Computed values

TiPd₂In [Fm-3m]
functional: PET-OMat-S (machine-learned potential)
wavenumber of the lowest-lying optical phonon at the Brillouin zone centre (negative if imaginary): 78.08 cm-1

lithium triniobate (LiNb₃O₈) [C2/c]
functional: GGA-PBEsol
K0: 103 GPa

Ni2CuMg3 [P-3m1]
functional: HSE
wavenumber of the lowest-lying optical phonon at the Brillouin zone centre (negative if imaginary): 104.6 cm-1

ordered Cd₀.₅Mg₀.₅S₀.₇₅Se₀.₂₅ [Pmm2]
functional: GGA-PBEsol
GH: 16.91 GPa
Hill Young's modulus EH: 46.13 GPa
ν_VRH: 0.364
aggregate compressional wave velocity VP: 4.555 km s⁻¹
transverse elastic wave velocity in the polycrystal: 2.106 km s⁻¹